Calculated properties

Within rev-vdW-DF2, Ta(HCl)(NH2)/ε-TaN(10-11) (N-terminated surface) (remark: some starts fell apart, so it may be short-lived) is found to have a shortest Ta-N distance (adsorbate Ta, surface N) of 2.00 angstrom, a minimum Ta-Ta bond length between adsorbate and surface of 2.82 angstrom, a shortest N-Ta distance (adsorbate N, surface Ta) of 2.41 angstrom, a Ta-Cl bond length of the adsorbed species of 2.60 angstrom, a Cl-H bond length of the adsorbed species of 1.33 angstrom and a Ta-N bond length of the adsorbed species of 2.09 angstrom.